Calculated properties

Formula, Space group, System, Method, "Q_Bader(Na), q = +1 [e]"
ordered AlSb0.5As0.5, No. 115, "Na_i, ordered alloy", r²SCAN+rVV10, 0.79